Simulation summary

- Pb3Zr5 (P63/mcm, no. 193), Sc at the Zr position (8-fold site), 1/20 substitution: GGA-PBEsol substitution energy -0.19 eV
- BiTlSSe (R3m, no. 160), Cd at the Tl position, 1/7 substitution: AM05 (remark: doubtful: it includes the strain energy of another functional's geometry) substitution energy 1.11 eV
- InNiLa3S7 (P63, no. 173), Cl at the S position (site 1 of 3), 1/14 substitution: GAM (remark: not the ground state; doubtful: it includes the strain energy of another functional's geometry) substitution energy -0.56 eV
- Nb3WSi2C6 (P3m1), Ga substituting for Si (site 1 of 2), 1 in 6: PET-MAD-S 1.6 (machine-learned potential) substitution energy 0.56 eV
- Ba3SrNb2O9 (P-3m1), Pt substituting for Nb, 1 in 4: SCAN+rVV10 (remark: doubtful: it includes the strain energy of another functional's geometry) substitution energy 8.77 eV
- PdRb2I2Br4 (I4/mmm, no. 139), Te at the Br position, 1/16 substitution: r²SCAN+SOC (remark: doubtful: it includes the strain energy of another functional's geometry) substitution energy 1.40 eV
- yttrium hexaboride (YB6) (Pm-3m, no. 221), In at the Y position, 1/8 substitution: GGA-PBEsol substitution energy 4.00 eV
- AgTl3Te2 (P21/c), Hg substituting for Tl (12-fold site), 1 in 12: PET-OMat-S (machine-learned potential) substitution energy 0.71 eV
- MgHg2Te3 (P3m1), P substituting for Te (site 3 of 6), 1 in 18: HSE06 (remark: doubtful: it includes the strain energy of another functional's geometry) substitution energy 1.72 eV
- La2Zr2O7 (Fd-3m), Si substituting for O (next to 4 La), 1 in 28: MACE-MPA-0 (machine-learned potential) substitution energy 10.20 eV
- A15 Nb3Si (Pm-3n, no. 223), Pd at the Nb position, 1/24 substitution: vdW-DF3-opt1 (remark: doubtful: it includes the strain energy of another functional's geometry) substitution energy -0.66 eV
- Cr23C6 (Fm-3m, no. 225), Lu at the Cr position (3-fold site), 1/23 substitution: r²SCAN substitution energy 2.05 eV